Simulation summary

Si0.5Ge0.5(100)-(2×1), with one Cl on each dimer atom, SiCl4 adsorbed, 1.22 nm² cell / HSE06-D3(BJ)//r²SCAN+rVV10 (remark: not checked against measurements; one random arrangement of the alloy) / adsorption energy for molecular (undissociated) adsorption, negative if favorable: -0.36 eV
a-SiO₂ with 4.1 F/nm², MoOCl4 adsorbed, 1.45 nm² cell / rev-vdW-DF2//r²SCAN+rVV10 (remark: not checked against measurements; one patch of a glass that a learned potential made; the slab has a lower form) / adsorption energy for molecular (undissociated) adsorption, negative if favorable: -0.55 eV